triclinic C<sub>18</sub>H<sub>30</sub>N<sub>12</sub>NiO<sub>8</sub>S<sub>6</sub> (P-1, No. 2)
functional: r2SCAN+rVV10
V<sub>zz</sub>(Ni): -17.7 ×10²¹ V/m²
asymmetry parameter of the electric field gradient at Ni: 0.39
magnitude of e²qQ/h at the Ni site: 69.4 MHz
highest Ni NQR frequency: 35.5 MHz

monoclinic GdCs<sub>3</sub>P<sub>2</sub>S<sub>8</sub> (P2<sub>1</sub>, No. 4)
functional: r2SCAN+rVV10
V<sub>zz</sub>(Gd): -9.27 ×10²¹ V/m²
asymmetry parameter of the electric field gradient at Gd: 0.21
magnitude of e²qQ/h at the Gd site: 285 MHz
highest Gd NQR frequency: 143 MHz

trigonal Sn<sub>2</sub>MgBa<sub>3</sub>O<sub>9</sub> (P-3m1, No. 164)
functional: r2SCAN meta-GGA
V<sub>zz</sub>(Mg): -0.13 ×10²¹ V/m²
asymmetry parameter of the electric field gradient at Mg: 0.00
magnitude of e²qQ/h at the Mg site: 0.615 MHz
highest Mg NQR frequency: 0.184 MHz
V<sub>zz</sub>(Sn): -0.25 ×10²¹ V/m²
asymmetry parameter of the electric field gradient at Sn: 0.00

orthorhombic AlScBa<sub>2</sub>Se<sub>5</sub> (Cmc2<sub>1</sub>, No. 36)
functional: r2SCAN+rVV10
V<sub>zz</sub>(Sc): 1.23 ×10²¹ V/m²
asymmetry parameter of the electric field gradient at Sc: 0.68
magnitude of e²qQ/h at the Sc site: 6.56 MHz
highest Sc NQR frequency: 1.34 MHz
V<sub>zz</sub>(Al): -1.38 ×10²¹ V/m²
asymmetry parameter of the electric field gradient at Al: 0.63